Computed values

We ran DFT (r2SCAN) on KNaCdO2 (C2/c, No. 15) and found that its conduction-band effective mass 18° off the bc-plane normal is 0.36 m0, its effective mass of electrons along the crystallographic b axis is 0.37 m0 and its electron effective mass at 18° from the c axis is 0.40 m0.
We ran r2SCAN+U on TlNiCl3 (P63/mmc, No. 194) and found that its effective mass of electrons in the (001) plane is 3.8 m0 and its electron effective mass along c is 2.5 m0.
When C22H26CdN4O6 (C2) is calculated with r2SCAN+rVV10, the effective mass of electrons along the crystallographic b axis is 0.98 m0 and the electron effective mass along c is 5.9 m0.
When Ac3Cu2GaO9 (P-3m1, No. 164) is calculated with DFT (r2SCAN), the effective mass of electrons in the (001) plane is 0.52 m0 and the electron effective mass along c is 0.60 m0.